Computed values

HSE06 predicts that trigonal W2SSe3 (P-3m1) has an average DOS within approximately ±0.4 eV of the Fermi level of 0.353 states/eV per atom. PBEsol predicts that triclinic ZrTiV2O8 (P1) has an average DOS within approximately ±0.4 eV of the Fermi level of 0.391 states/eV per atom, a spin polarization near EF of 94.11 %, a VRH shear modulus G of 51.43 GPa, an aggregate Young's modulus Y (VRH) of 141.5 GPa, a highest Gamma-point phonon wavenumber of the calculated cell of 720.6 1/cm and a largest single-site spin moment (m_max) of 0.893 μB.